Within PBE, B11 TiCu is found to have a N(E) within ~0.4 eV of E_F of 0.621 states/eV per atom.

A neutral platinum-site vacancy (VPt) in Ir₂PtNiSi₄ (Pm) (32-atom supercell) was studied in PBE, where its N(E) within ~0.4 eV of E_F equals 0.247 states/eV per atom.

Si2CGe (P3m1) was studied in PBE+D3(BJ) (remark: doubtful), where its N(E) within ~0.4 eV of E_F equals 0.155 states/eV per atom.

HfZr3 (P63/mmc) was studied in revTPSS, where its N(E) within ~0.4 eV of E_F equals 0.997 states/eV per atom.

Within r2SCAN, titanium incorporated on the zirconium sublattice (TiZr) in C16 Zr₂Ni (1 out of 16) is found to have a N(E) within ~0.4 eV of E_F of 1.095 states/eV per atom.

A neutral nitrogen-site vacancy (VN) (next to 6 Ti) in Zr₂Ti₂CN₃ (R3m) (32-atom supercell) was studied in r2SCAN, where its N(E) within ~0.4 eV of E_F equals 0.329 states/eV per atom.

Within LDA (VWN), tantalum incorporated on the scandium sublattice (TaSc) in B2 ScAl (1 out of 16) is found to have a N(E) within ~0.4 eV of E_F of 0.594 states/eV per atom.

Within PBE, CrW₃C₂N₂ (Fmm2) ((001) biaxial strain ε_∥ = -2.4%, ordered-cell indexing) is found to have a N(E) within ~0.4 eV of E_F of 0.359 states/eV per atom.

A neutral selenium-site vacancy (VSe) in ZrTiS₂Se₂ (P3̄m1) (24-atom supercell) was studied in LDA (remark: doubtful: the average over energy may be far from the value at the Fermi level itself, and can even change the other way), where its N(E) within ~0.4 eV of E_F equals 0.389 states/eV per atom.

Within PBE, Nb4AlC3 (P63/mmc) is found to have a N(E) within ~0.4 eV of E_F of 0.295 states/eV per atom.

Within r2SCAN, arsenic incorporated on the selenium sublattice (AsSe) (next to 3 Nb) in NbWSe₄ (P6̄m2) (1 out of 16) is found to have a N(E) within ~0.4 eV of E_F of 0.407 states/eV per atom.

Indium incorporated on the zinc sublattice (InZn) (7-fold site) in SrHfZn₄Sb₄ (P2/m) (12.5% In substitution) was studied in r2SCAN+rVV10, where its N(E) within ~0.4 eV of E_F equals 0.322 states/eV per atom.